Calculated properties

Within hybrid DFT (HSE06), a random alloy of ZrTeS (P-3m1) is found to have a calculated minimum direct band gap over the sampled k-points of 1.26 eV.